First-principles data

We ran PET-OMat-S (machine-learned potential) on Ni1 Pd4 Pt5 (P4/mmm) and found that its formation enthalpy is -0.1 eV atom⁻¹. When La3CuZrS7 (P63) is calculated with DFT-r2SCAN, the average volume per atom is 24 Å^3/atom.